First-principles data

HfZrIr<sub>4</sub> (No. 216)
functional: RPA@r2SCAN
energy of formation: -0.7 eV/atom

ScRhAs (No. 189)
functional: HSE06 hybrid DFT
remark: doubtful: it includes the strain energy of another functional's geometry
energy of formation: -1.3 eV/atom

TiMnSe4 (C2/m), sheet, 1 layer
functional: PET-OMat-S (machine-learned potential)
remark: doubtful: it includes the strain energy of another functional's geometry
energy of formation: -0.8 eV/atom

Ba<sub>2</sub>OsRhO<sub>6</sub> (No. 148)
functional: r2SCAN meta-GGA
energy of formation: -1.9 eV/atom